Computed values

* Pd₂Zn₄GaAl (P6̄m2): DFT (r2SCAN) elastic constant (C11) 203 GPa, elastic constant (C12) 102 GPa, elastic constant (C13) 67.7 GPa, elastic constant (C33) 194 GPa, elastic constant (C44) 35.9 GPa
* Na₂CdGe₂S₆ (Cc): DFT (r2SCAN) elastic constant (C11) 32.9 GPa, elastic constant (C12) 19.9 GPa, elastic constant (C13) 14.1 GPa, elastic constant (C22) 47.4 GPa, elastic constant (C23) 18.8 GPa, elastic constant (C33) 53.0 GPa